First-principles data

Task: estimate the r²SCAN result for TiNi4Ga3 (space group P4/mmm).
Answer: electron occupation of the 4p subshell per gallium atom 2.5 and band center ε_4p − EF of occupied Ga states -4.31 eV

Q: What does r²SCAN give for Ag₇BiSe₆ (space group R3)?
A: The average Bader charge of Ag is 0.34 e, the average Bader charge of Bi is 1.16 e and the average Bader charge of Se is -0.59 e.

Q: What does r²SCAN give for YAgSnS4 (space group Imma)?
A: The electron occupation of the 4d subshell per silver atom is 9.8, the occupied Ag 4d band center relative to the valence band maximum is -2.83 eV, the electron occupation of the 4d subshell per yttrium atom is 1.6, the electron occupation of the 5s subshell per tin atom is 1.2, the occupied Sn 5s band center relative to the valence band maximum is -8.04 eV and the electron occupation of the 5p subshell per tin atom is 1.9.

Q: What does r²SCAN give for Ti₃Ir₄Zn (space group Pmma)?
A: The Vzz at the Zn nucleus is -1.20 ×10²¹ V/m², the ηQ(Zn) is 0.23, the unsigned quadrupole coupling constant (QCC) of Zn is 3.55 MHz and the highest zero-field quadrupole resonance frequency of the Zn nuclei is 1.05 MHz.

Q: What does r²SCAN+rVV10 give for CsTlHgTe2 (space group P2/c)?
A: The occupied Hg 5d band center relative to the valence band maximum is -7.29 eV, the electron occupation of the 5s subshell per tellurium atom is 1.8, the occupied Te 5s band center relative to the valence band maximum is -10.65 eV, the electron occupation of the 5p subshell per tellurium atom is 4.7 and the occupied Te 5p band center relative to the valence band maximum is -1.82 eV.

Q: What does r²SCAN give for LiInNb3Cl9 (space group P-1)?
A: The formation enthalpy is -1.6 eV/atom.

Task: estimate the r²SCAN result for Pt3AlB (space group R-3c).
Answer: plasma energy ħω_p 5.06 eV, rms band velocity at the Fermi level 9.63 ×10⁵ m/s, interconnect figure of merit ρλ 19.0 ×10⁻¹⁶ Ω m², lowest plasma frequency ωp 4.77 eV, ħω_p (max) 5.20 eV and product of bulk resistivity and mean free path (ρ0λ) along the optimal axis 18.7 ×10⁻¹⁶ Ω m²

Task: estimate the r²SCAN+U result for YbMnF₅ (space group C2/c).
Answer: electron effective mass m* 7.80 m₀

Task: estimate the r²SCAN result for TlPt(SO4)2 (space group C2/m).
Answer: cell volume per atom 15 Å3/atom

Q: What does r²SCAN give for La₆Mg₅Bi (space group Cmmm)?
A: The shear modulus μ is 19.8 GPa, the elastic modulus is 50.5 GPa, the ν is 0.28, the calculated density is 5.09 g cm⁻³, the hydrostatic bulk modulus is 37.5 GPa and the AU is 2.5.

Task: estimate the r²SCAN result for NaTmGe₂O₆ (space group C2/c).
Answer: cell volume per atom 13 Å3/atom

Q: What does HSE give for Rb₈O₃F₂ (space group C2/m)?
A: The theoretical Eg^dir is 1.93 eV and the theoretical band gap with SOC is 1.91 eV.